Computed values

r2SCAN predicts that Ba1 Ca1 Se4 Sr2 [P2/m, #10] (-1% uniaxial strain along [100]) has a lowest ω_opt(Γ) (< 0 if imaginary) of 64.75 cm-1.
HSE06 gives Cu4 Ni1 [I4/m, #87] (+2.4% biaxial strain in the (001) plane, other dimensions held) a lowest ω_opt(Γ) (< 0 if imaginary) of 138.8 cm-1.
PET-MAD-S 1.6 (machine-learned potential) predicts that Ge12 Si3 Sn1 [P3m1, #156] (-3% biaxial strain in the (0001) plane) has a lowest ω_opt(Γ) (< 0 if imaginary) of 27.23 cm-1.
PBEsol predicts that La2Zn2PSbO2 [P4mm] (+3% uniaxial strain along [100], other dimensions held) (remark: doubtful) has a lowest ω_opt(Γ) (< 0 if imaginary) of 53.64 cm-1.
MACE-MPA-0 (machine-learned potential) predicts that TiPtZn [P-3m1] has a lowest ω_opt(Γ) (< 0 if imaginary) of 60.36 cm-1.
r2SCAN+rVV10 predicts that Ge3 S4 Te2 [P-3m1, #164] has a lowest ω_opt(Γ) (< 0 if imaginary) of 15.54 cm-1.
PBEsol gives Pd1 V2 [P4/nmm, #129] (at 2 GPa) a lowest ω_opt(Γ) (< 0 if imaginary) of 90.61 cm-1.
HSE06 predicts that Ac2 O4 Zn1 [I4/mmm, #139] has a lowest ω_opt(Γ) (< 0 if imaginary) of 49.97 cm-1.
r2SCAN predicts that MgZrTiO5 [Cmc21] has a lowest ω_opt(Γ) (< 0 if imaginary) of 96.29 cm-1, an average electronic part of the relative permittivity of 4.155 and a long-wavelength index of refraction (isotropic average) of 2.038.
PBEsol predicts that B2 Cr3 V1 [Fmm2, #42] has a lowest ω_opt(Γ) (< 0 if imaginary) of -138.6 cm-1.
r2SCAN gives As1 Ba1 Ru1 [P4/nmm, #129] a lowest ω_opt(Γ) (< 0 if imaginary) of 62.21 cm-1.
PET-OMat-S (machine-learned potential) gives ferroelectric lithium niobate [R3c, #161] (+0.5% biaxial strain in the (11-20) plane) a lowest ω_opt(Γ) (< 0 if imaginary) of 138.7 cm-1.